According to r2SCAN+SOC, electrons in Ag2InBS4 [I-4, No. 82] has a S (900 K, doping 1e+18 cm⁻³) of -439 μV K⁻¹, a S (900 K, doping 1e+19 cm⁻³) of -247 μV K⁻¹ and a S (900 K, doping 1e+20 cm⁻³) of -95 μV K⁻¹.